Calculated properties

An O atom (neighbours Zn at 2.00 Å (which has 4 O), In at 2.06 Å (4 O), In at 2.18 Å (6 O), In at 2.33 Å (6 O); 3.22 Å from the defect) at an O vacancy (charge 0; the missing O was bonded to 3 In and 1 Zn; nearest metals In at 1.8 Å, Zn at 2.4 Å, In at 2.6 Å, In at 2.7 Å and In at 3.0 Å) in amorphous In-Zn oxide (In:Zn = 5:1) was studied in LAK with a full core hole on r²SCAN geometries (remark: such values missed their lab check; a learned potential made the glass; it may ionize in a larger cell), where its shift of the onset of the O K-edge absorption (relative to the same atom without the defect) equals -0.23 eV and its shift of the centroid of the O K-edge absorption (relative to the same atom without the defect) equals 0.42 eV.

An O atom (neighbours Zn at 1.97 Å (which has 4 O), Zn at 1.99 Å (4 O), Ga at 2.06 Å (5 O), Zn at 2.11 Å (5 O); 2.62 Å from the defect) at an O vacancy (charge +2; the missing O was bonded to 4 Zn; nearest metals Zn at 2.2 Å, Zn at 2.6 Å, Zn at 3.0 Å, Ga at 3.1 Å and Zn at 3.2 Å) in amorphous Ga-Zn mixed oxide with a molar Ga-to-Zn ratio of 1:2 was studied in r²SCAN with half a core hole (remark: such values missed their lab check; a learned potential made the glass), where its shift of the onset of the O K-edge absorption (relative to the same atom without the defect) equals -0.37 eV and its shift of the centroid of the O K-edge absorption (relative to the same atom without the defect) equals -0.28 eV.

Within r²SCAN with half a core hole, an O atom (neighbours Zn at 1.89 Å (which has 4 O), Zn at 2.01 Å (4 O), Zn at 2.02 Å (4 O), In at 2.31 Å (5 O); 3.3 Å from the defect) at an O vacancy (charge +2; the missing O was bonded to 2 In and 2 Zn; nearest metals In at 2.1 Å, Zn at 2.4 Å, In at 2.5 Å, Zn at 2.7 Å and Zn at 2.9 Å) in amorphous multicomponent oxide with In, Ga and Zn cations in a mole ratio of 5:1:3 (remark: such values missed their lab check; a learned potential made the glass; includes a lasting rearrangement of the glass) is found to have a shift of the onset of the O K-edge absorption (relative to the same atom without the defect) of -0.20 eV and a shift of the centroid of the O K-edge absorption (relative to the same atom without the defect) of 0.10 eV.

Within r²SCAN with a full core hole, an O atom (of a hydroxyl; neighbours Zn at 1.94 Å (which has 4 O), Zn at 1.99 Å (5 O), Zn at 2.07 Å (5 O); H at 0.991 Å; 0.99 Å from the defect) at interstitial H (charge +1; as a hydroxyl; nearest metals Zn at 2.3 Å, Zn at 2.4 Å, Zn at 2.5 Å, Ga at 2.8 Å and Zn at 2.8 Å) in amorphous multicomponent oxide with In, Ga and Zn cations in a mole ratio of 1:3:6 (remark: such values missed their lab check; a learned potential made the glass) is found to have a shift of the onset of the O K-edge absorption (relative to the same atom without the defect) of 2.24 eV and a shift of the centroid of the O K-edge absorption (relative to the same atom without the defect) of 1.02 eV.